DFT results

DFT-PBE gives Ba4PbTi5O15 (P4/mmm) (+0.75% biaxial strain in the (001) plane) a strain along the (001) plane normal of -0.546 %.
DFT-PBEsol gives ZrO2 (P42/nmc) (-1.5% biaxial strain in the (001) plane) a strain along the (001) plane normal of 0.700 %.
DFT-PBEsol predicts that tetragonal perovskite BaTiO3 (+1.5% biaxial strain in the (001) plane) has a strain along the (001) plane normal of -1.638 %.
DFT-PBEsol gives SrFeO2 (P4/mmm) (+2.4% biaxial strain in the (001) plane) a strain along the (001) plane normal of -1.891 %.
DFT-PBEsol gives Pt5InP (P4/mmm) (-1.5% biaxial strain in the (001) plane) a strain along the (001) plane normal of 1.434 %.
DFT-PBEsol gives ReMoO6 (P4/mmm) (+2% biaxial strain in the (001) plane) a strain along the (001) plane normal of -0.309 %.
DFT-PBEsol gives BaSrNb2O6 (P4/mmm) (-2.25% biaxial strain in the (001) plane) a strain along the (001) plane normal of 1.517 %.
DFT-PBE gives Sn5STe4 (I4/mmm) (-0.5% biaxial strain in the (001) plane) a strain along the (001) plane normal of 0.050 %.
DFT-r2SCAN gives chalcopyrite MgSiN2 (I-42d) (-3.6% biaxial strain in the (001) plane) a strain along the (001) plane normal of 5.122 %.
DFT-PBEsol gives CoPt2NiAl4 (I4mm) (+2% biaxial strain in the (001) plane) a strain along the (001) plane normal of -3.292 %.
DFT-PBE predicts that CuInGeS4 (I-4) (+1.2% biaxial strain in the (001) plane) has a strain along the (001) plane normal of -1.373 %.
DFT-r2SCAN gives Na2La2Si3O10 (I4/mmm) (-1.6% biaxial strain in the (001) plane) a strain along the (001) plane normal of 1.401 %.